CH2CHCC adsorbed on the Si/Ti termination of Ti5Si3(0001)
functional: RPBE//rev-vdW-DF2
remark: the same calculation in rev-vdW-DF2 missed its lab check; the program warned about an electronic state
formation energy (against CH4(g) and H2(g)): 4.58 eV